At the r²SCAN+rVV10 level, Sn(PO4)F [Pnma] shows a formation energy of -2.3 eV per atom.
At the r²SCAN+rVV10 level, Cs₃InSb₂ [P-1] shows a formation energy of -0.6 eV per atom.
At the r²SCAN+U level, Nb6V3O11 [P-3m1] shows a formation energy of -2.4 eV per atom.
According to r²SCAN+U, Pb3Cu8ZnO8 [P2/c] has a formation energy of -0.9 eV per atom.